formula  space group  system  theory  result
TiNb3O8  P-4m2  -  DFT-r2SCAN  smallest principal value of ħω_p 0.44 eV; intermediate principal plasma energy normalized to the largest 1; flat-surface absorptance averaged over the solar spectrum 66 %; visible light transmittance of a film 10 nm thick 95 %; plasmonic FOM (−Re ε/Im ε) at 633 nm 0.41; reflectivity R(λ = 633 nm) 37 %
Al3CrZr24N32  Pm-3m  wavelength: 555, thickness: 200  DFT-r2SCAN  smallest principal value of ħω_p 4.96 eV; intermediate principal plasma energy normalized to the largest 1; width of the transparency window above the lowest plasmon 0.11 eV; reflectivity R(λ = 555 nm) 10 %; plasmonic FOM (−Re ε/Im ε) at 555 nm 0.00; perceptual lightness L* 39
KBa5Bi6O18  P3  -  DFT-r2SCAN  smallest principal value of ħω_p 1.50 eV; intermediate principal plasma energy normalized to the largest 0.87; flat-surface absorptance averaged over the solar spectrum 70 %; visible light transmittance of a film 200 nm thick 16 %; plasmonic FOM (−Re ε/Im ε) at 555 nm 0.00; reflectivity R(λ = 555 nm) 8 %
Ca3YO4  R-3m  -  DFT-r2SCAN  smallest principal value of ħω_p 0.74 eV; intermediate principal plasma energy normalized to the largest 1; flat-surface absorptance averaged over the solar spectrum 55 %; visible light transmittance of a film 10 nm thick 84 %; plasmonic FOM (−Re ε/Im ε) at 633 nm 1.86; reflectivity R(λ = 633 nm) 69 %